First-principles data

Within r²SCAN, the (0001) surface plane of Y-Pd-Ag-Ga compound Y4PdAg2Ga [No. 166] (Y termination above Pd) is found to have a vacuum work function of 2.6 eV.